| Crystal | Symmetry | System | Functional | Remark | Result |
|---|---|---|---|---|---|
| In3GaP3As | Cm | on the lattice of In3GaP3Sb | GGA-PBEsol | doubtful: the gap is so narrow that the bands may be crossed or inverted | calculated VBM–CBM gap 0.03 eV |
| O | No. 12 | under an applied pressure of 3 GPa | HSE06+D3(BJ) | - | calculated direct gap E$_g$,dir 1.899 eV |